{"formula": "Al4In3As4Sb3", "sg": "Cm, no. 8", "case": "neutral antisite indium on the antimony sublattice (site 1 of 3), 42-atom simulation cell, with respect to the elemental phases", "xc": "DFT (PBEsol)", "E_form [eV]": 1.93}